HfMn3Zn8 (P3m1) by SCAN+rVV10 -> density of states within about 0.4 eV of the Fermi energy 0.502 states/eV per atom, spin polarization around the Fermi energy -49.03 %, maximum spin magnetic moment on a single atom 3.974 μB
CAuClSe (Cmcm), -1.5% (010) biaxial strain, out-of-plane dimension fixed by r²SCAN+D3(BJ) -> calculated band gap 1.9 eV
AgOsTaO6 (P312), (0001) in-plane biaxial strain of +2% by r²SCAN -> a-axis lattice constant 5.333 angstrom, unit-cell edge length c 4.703 angstrom, volumetric mass density 8.244 g/cm³, average nearest-neighbor distance 2.009 angstrom, minimum distance from Ag to its nearest neighbors 2.388 angstrom, distance from silver to the furthest atom in its first coordination sphere 2.388 angstrom
CrBaSe3 (Pm-3m) by r²SCAN-L (remark: not the ground state) -> density of states within about 0.2 eV of the Fermi energy 0.787 states/eV per atom, spin polarization around the Fermi energy 43.47 %, maximum spin magnetic moment on a single atom 2.855 μB
In3Pt (I4/mmm) by r²SCAN -> density of states within about 0.2 eV of the Fermi energy 0.407 states/eV per atom, Fermi velocity averaged over the Fermi surface 9.798 10⁵ m/s
PdNiCo3Fe5 (Cm) by PBEsol -> a-axis lattice constant 11.79 angstrom, lattice constant b 4.041 angstrom, unit-cell edge length c 4.965 angstrom, volumetric mass density 8.995 g/cm³, average nearest-neighbor distance 2.390 angstrom, conventional unit cell angle β 104.2 degrees
C3F6 (P-1), under 2 GPa by rVV10 -> cell volume per atom 11 Å³ per atom
C2Cl4N3P (Cmcm), under 8 GPa by r²SCAN+D3(BJ) -> cell volume per atom 15 Å³ per atom
PtNiO3 (R-3) by PBEsol -> maximum spin magnetic moment on a single atom 1.385 μB
InSc2Se (R3m) by PET-OMAD-S (machine-learned potential) (remark: without LO-TO splitting) -> highest-frequency Γ mode without LO–TO splitting 274 cm-1
Cr3N2 (R-3c) by PBEsol -> elastic stiffness coefficient c33 530.6 GPa, elastic stiffness coefficient c44 159.4 GPa, Hill-averaged Poisson ratio 0.297, v_L (polycrystal) 8.823 km/s, transverse sound velocity v_t of the polycrystalline aggregate 4.738 km/s, Debye temperature (elastic) 762.3 K
B2PAs (R3m), (10-10) in-plane biaxial strain of +1.2% by GLLB-SC -> reciprocal of the direction-averaged inverse hole effective mass 0.259 m₀
PtMnTe (R3m) by HSE06 -> net magnetic moment μ 0.0 Bohr magnetons per atom
MnS6F2 (C2/m), -3.6% biaxial strain in the (010) plane, other dimensions held by r²SCAN+rVV10 -> net magnetic moment μ 0.6 Bohr magnetons per atom
Hf2PtS2Se4 (Cm), +2% uniaxial strain along [001], other dimensions held by r²SCAN+D3(BJ) -> average nearest-neighbor distance 2.516 angstrom, minimum distance from Se to its nearest neighbors 2.517 angstrom, distance from selenium to the furthest atom in its first coordination sphere 2.719 angstrom
AlNi5As (P4/mmm) by PET-OMat-S (machine-learned potential) -> elastic stiffness coefficient c44 106.0 GPa, Hill-averaged Poisson ratio 0.311, v_L (polycrystal) 5.924 km/s, transverse sound velocity v_t of the polycrystalline aggregate 3.103 km/s, Debye temperature (elastic) 449.4 K
Ta3TiC3Si (R3m) by SG4 (remark: doubtful: it includes the strain energy of another functional's geometry) -> formation energy per atom -0.7 eV/atom
PbZn8 (I4/mmm) by HSE06 -> cell volume per atom 17 Å³ per atom
Ga4NiCo2Y (R-3m) by SevenNet-l3i5 (machine-learned potential) -> bulk modulus K 108 GPa
ZnAg2SiSSe3 (Cm), (001) in-plane biaxial strain of -2.4% by evGW0@r²SCAN -> calculated minimum direct band gap 2.010 eV
Ni2CoFe5 (I4/mmm), (001) in-plane biaxial strain of +2% by r²SCAN -> density of states within about 0.2 eV of the Fermi energy 0.614 states/eV per atom, spin polarization around the Fermi energy -56.50 %, maximum spin magnetic moment on a single atom 2.857 μB
SeO3 (Cmcm), under 2 GPa by LDA -> calculated band gap 2.0 eV
epsilon-In2S3, uniaxially strained by +0.75% along [0001] by HSE06 -> calculated band gap 1.4 eV [measured: unstrained In2S3 (β, I41/amd): band gap = 2.0 eV (direct)]
Nb3Bi4LiO14 (C2/c) by MACE-MPA-0 (machine-learned potential) -> formation energy per atom -2.2 eV/atom